Calculated properties

When a neutral Tl vacancy (6-fold site) in Tl5Te3 (I4/mcm) (32-atom cell) is calculated with r2SCAN meta-GGA, the average DOS within approximately ±0.4 eV of the Fermi level is 0.416 states/eV per atom. When a (010)-oriented surface of Ti6O (titanium oxide) (#65) (8.1-Å-thick slab) is calculated with WC, the average DOS within approximately ±0.2 eV of the Fermi level is 1.417 states/eV per atom. We ran SG4 on Be at the Si position (BeSi) (next to 4 Hf and 4 Si) in HfSi2 (hafnium silicide) (#15) (substitution level 1/20) and found that its energy of substitution is 0.63 eV. We ran PET-OMat-S (machine-learned potential) on Te at the Se position (Te_Se) (site 4 of 5) in Mo3VS3Se5 (#156) (substitution level 1/15) (remark: doubtful: it includes the strain energy of another functional's geometry) and found that its energy of substitution is 0.71 eV. We ran mBEEF on Ti3NbSi2 (Fmm2) and found that its E_f is -0.65 eV atom⁻¹. We ran DFT (PBEsol) on the (111) L12 YbAl3 surface (9.7-Å-thick slab) and found that its average DOS within approximately ±0.2 eV of the Fermi level is 0.978 states/eV per atom. When a (0001)-oriented surface of Ga3Bi intermetallic (#194) (11.5-Å-thick slab) is calculated with r2SCAN-L, the electron work function is 4.08 eV. When Pd substituting for Cu in AuCu2InSn4 (P-3m1) (1 in 8) is calculated with r2SCAN meta-GGA, the unit-cell edge length a is 4.356 Å, the lattice parameter c is 10.77 Å, the average distance from the dopant site to its 8 nearest neighbors is 2.766 Å and the per-atom volume change ΔV/V0 is 0.404 %. We ran r2SCAN meta-GGA on a neutral vacant Sr site (VSr) in SrCaNI (#160) (relative to the pure elements, supercell of 28 atoms) and found that its E_form is 4.49 eV. We ran rev-vdW-DF2 on Cd at the In position (CdIn) in Ta3In intermetallic (#223) (substitution level 1/8) and found that its average DOS within approximately ±0.4 eV of the Fermi level is 1.232 states/eV per atom. When Mn at the Ti position (MnTi) in ZrTiAs2 (zirconium titanium arsenide) (#186) (substitution level 1/8) is calculated with r2SCAN meta-GGA, the unit-cell edge length a is 3.751 Å, the lattice parameter c is 12.45 Å, the average distance from the dopant site to its 6 nearest neighbors is 2.618 Å and the per-atom volume change ΔV/V0 is 0.456 %. We ran HSE06 hybrid DFT on Ga substituting for Mg in chalcopyrite MgSiAs2 (I-42d) (1 in 16) (remark: doubtful: it includes the strain energy of another functional's geometry) and found that its energy of substitution is 1.77 eV. When a neutral Al-on-Ti antisite in ScTiAl6 (P4/mmm) (64-atom cell) is calculated with r2SCAN+D3(BJ)-ATM, the average DOS within approximately ±0.4 eV of the Fermi level is 0.382 states/eV per atom. When the (110) AuCd-type MoPt surface (7.0-Å-thick slab) is calculated with r2SCAN meta-GGA, the electron work function is 4.67 eV. We ran DFT (PBEsol) on a (100) slab of BaGa3Al intermetallic (approx. thickness 11 Å, In instead of the outermost Al) (remark: doubtful) and found that its average DOS within approximately ±0.2 eV of the Fermi level is 0.494 states/eV per atom. We ran TASK on HfGeO4 (I41/amd) and found that its hole effective mass mh* harmonically averaged over directions is 2.455 m_0. We ran optB88-vdW on Y2Pt3AlSi4 (yttrium platinum aluminum silicide) (#115) and found that its average DOS within approximately ±0.4 eV of the Fermi level is 0.291 states/eV per atom. We ran DFT (PBEsol) on a neutral vacant Ga site (VGa) (site 5 of 5) in InGa5PSb5 (#156) (36 atoms per supercell) (remark: doubtful) and found that its total magnetization of the cell is 0.322 Bohr magnetons and its max. atomic spin moment ms is 0.028 Bohr magnetons. When In at the Si position (InSi) (site 2 of 2) in YSi3 (yttrium silicide) (#139) (substitution level 1/24) is calculated with AM05, the average DOS within approximately ±0.4 eV of the Fermi level is 0.370 states/eV per atom. We ran MS0 on CsZn4As3 (cesium zinc arsenide) (#123) and found that its theoretical electronic gap between occupied and empty levels is 0.000 eV. When W at the Mo position (WMo) (next to 3 C and 3 N) in Mo3RuC2N2 (#164) (substitution level 1/12) is calculated with r2SCAN+SOC, the average DOS within approximately ±0.4 eV of the Fermi level is 0.531 states/eV per atom. We ran DFT (PBEsol) on a (100)-oriented surface of CeIr2Sn2 intermetallic (#129) (6.6-Å-thick slab) and found that its max. atomic spin moment ms is 0.746 Bohr magnetons. We ran r2SCAN meta-GGA on TaCo4Cu intermetallic (#216) and found that its average DOS within approximately ±0.4 eV of the Fermi level is 0.935 states/eV per atom, its spin polarization around the Fermi energy is -51.17 % and its max. atomic spin moment ms is 1.669 Bohr magnetons. We ran optB88-vdW on the (001) beta-LiSn surface (#141) (10.7-Å-thick slab) (remark: doubtful) and found that its average DOS within approximately ±0.2 eV of the Fermi level is 0.486 states/eV per atom. When BaIrGa2 intermetallic (#194) is calculated with DFT (PBEsol), the average DOS within approximately ±0.4 eV of the Fermi level is 0.703 states/eV per atom. We ran r2SCAN+D3(BJ) on a neutral interstitial O atom (O_i) in BaAuSn intermetallic (#44) (24 atoms per supercell) and found that its average DOS within approximately ±0.4 eV of the Fermi level is 0.280 states/eV per atom. When Sn at the Si position (SnSi) (site 5 of 7) in Si11C (#25) (substitution level 1/44) is calculated with mBEEF, the theoretical electronic gap between occupied and empty levels is 0.000 eV. When the (010) double perovskite Sc2MnNiO6 surface (5.3-Å-thick slab) is calculated with r2SCAN meta-GGA (remark: not the ground state), the ionization energy is 5.80 eV. We ran r2SCAN+rVV10 on the (010) surface of Zr2CoGa (P21/m) (7.5 Å film) and found that its surface energy σ is 2.10 J m⁻². We ran DFT (PBEsol) on a (110)-oriented surface of Hf5RuRh4 intermetallic (#123) (7.0-Å-thick slab) and found that its average DOS within approximately ±0.2 eV of the Fermi level is 0.577 states/eV per atom. When the (100) surface of RbICl (P-1) (9.1 Å film) is calculated with r2SCAN meta-GGA, the average nearest-neighbour interatomic distance is 3.005 Å, the separation of the film's two opposite outermost atomic planes is 6.984 Å and the minimum atomic pair distance r_min is 2.802 Å. When Pb at the Ag position (PbAg) in Sc2IrAg intermetallic (#123) (substitution level 1/8) is calculated with HSE06 hybrid DFT, the energy of substitution is 0.21 eV.